| formula | space group | case | functional | remark | result |
|---|---|---|---|---|---|
| magnesium cadmium zinc sulfide (MgCdZnS3) | No. 8 | - | GGA-PBEsol | - | computed maximum bandgap in the neighbourhood of the Fermi energy 1.957 eV; computed electronic gap between occupied and empty levels 1.957 eV |
| intermetallic Ir7Rh2(11-20) slab | No. 162 | 7.0-Å-thick slab | HSE | - | vacuum work function 5.17 eV |
| CV2 | P-3m1 | Ge substituting for C, 1 in 9 | HSE | doubtful: it includes the strain energy of another functional's geometry | substitution energy E_sub 5.04 eV |
| ordered Hf0.5ZrTi0.5S3O | No. 5 | - | GGA-PBEsol | - | hole effective mass (harmonic mean over directions) 0.708 m_e |
| NbMo3S3Se5 | Cm | - | r²SCAN+D3(BJ) | - | lattice constant a 25.96 Å; lattice constant b 3.297 Å; lattice constant c 5.704 Å |
| ordered W0.125Mo0.875 | No. 123 | - | r²SCAN | - | electronic DOS in a window of about ±0.4 eV centered on the Fermi energy 0.602 states/eV per atom |
| copper chromium gallium oxide (Cu2CrGaO4) | No. 12 | lead atom occupying a copper lattice site (Pb_{Cu}), 1-in-8 replacement | EV93 | doubtful | net magnetic moment of the simulation cell (spin only) 0.000 μ_B; maximum site-projected spin moment 2.775 μ_B |
| ordered YSc0.5In0.5N2 | No. 12 | - | r²SCAN+SOC | - | computed maximum bandgap in the neighbourhood of the Fermi energy 1.312 eV; computed electronic gap between occupied and empty levels 1.312 eV |
| ordered LaAs0.5Sb0.5(11-20) slab | No. 194 | 4.4-Å-thick slab | HISS | doubtful: this k-mesh is coarse for a metal | ionisation energy 4.12 eV |
| L12 Sn3U | - | - | GGA-PBEsol | not the ground state; doubtful | spin polarization near the Fermi level 47.90 %; maximum site-projected spin moment 1.235 μ_B |
| ordered MoS1.25Se0.25Te0.5 | No. 6 | - | rev-vdW-DF2 | - | computed maximum bandgap in the neighbourhood of the Fermi energy 0.506 eV; computed electronic gap between occupied and empty levels 0.506 eV |
| tantalum niobium nitride (Ta2NbN3) | No. 38 | - | vdW-DF | - | electronic DOS in a window of about ±0.4 eV centered on the Fermi energy 0.103 states/eV per atom |
| intermetallic NbPt7 | No. 12 | neutral antisite niobium on the platinum sublattice (Nb_{Pt}) (next to 12 Pt), simulation box of 32 atoms | GGA-PBEsol | - | electronic DOS in a window of about ±0.4 eV centered on the Fermi energy 0.719 states/eV per atom |
| hafnium copper silicide (HfCu2Si2) | No. 139 | (1 0 0) facet, 7.4-Å-thick slab | r²SCAN | - | surface energy per unit area 1.87 J m-2 |
| C14 Ni3Nb2Si(10-10) slab | - | 12.5-Å-thick slab | HSE | doubtful: it includes the strain energy of another functional's geometry | surface energy per unit area 2.45 J m-2 |
| WSiGe | No. 153 | - | PET-OMAD-S (machine-learned potential) | - | G_Hill 122.7 GPa; isotropic Young's modulus in the Voigt–Reuss–Hill (VRH) scheme 306.2 GPa; maximum zone-centre phonon frequency ω_max of the modelled cell 359.7 cm^-1; WSi2–WGe2 mixing energy (P6222 endmembers as reference) 27.60 meV atom⁻¹; Poisson's ratio (Hill) 0.248; longitudinal wave velocity of the polycrystalline aggregate 5.724 km/s |
| Mg2Ni3Si | R-3m | neutral Ni-on-Si antisite, 24-atom cell | AM05 | - | electronic DOS in a window of about ±0.4 eV centered on the Fermi energy 0.629 states/eV per atom |
| ordered BeGeP1.5Sb0.5 | No. 5 | - | r²SCAN | - | bulk modulus K 81 GPa |
| PtPdAl | Pnma | Si substituting for Al, 1 in 8 | SG4 | - | electronic DOS in a window of about ±0.4 eV centered on the Fermi energy 0.337 states/eV per atom |
| ScZrFeSi2 | C2/m | - | r²SCAN | - | crystal density 5.172 g/cm3; ⟨d_NN⟩ 2.455 Å; lattice constant a 9.836 Å; lattice constant b 3.911 Å; lattice constant c 9.475 Å; conventional unit cell angle β 119.0 degrees |
| intermetallic VIrCuGa(1 1 0) slab | No. 216 | 18.9-Å-thick slab | r²SCAN | doubtful: the cells may be in different spin or electronic states, so their differences needn't come from the stated change | vacuum work function 4.78 eV |
| calcium copper tin oxide (CaCu3Sn4O12) | No. 204 | neutral vacant oxygen site (Va_{O}), simulation box of 40 atoms | GGA-PBEsol | doubtful: the moment doesn't fit the electron count, so bands are partly filled on this k-mesh | net magnetic moment of the simulation cell (spin only) 4.345 μ_B; maximum site-projected spin moment 0.596 μ_B |
| intermetallic LaNi9In2(1 0 0) slab | No. 127 | 8.2-Å-thick slab | optPBE-vdW | - | electronic DOS in a window of about ±0.2 eV centered on the Fermi energy 1.223 states/eV per atom; spin polarization near the Fermi level -46.50 %; maximum site-projected spin moment 0.359 μ_B |
| intermetallic Ba3Ga2 | No. 127 | neutral vacant gallium site (Va_{Ga}), 40-site supercell, μ_Ba at the Ba-rich limit | PET-OMat-S (machine-learned potential) | - | E_f 0.17 eV |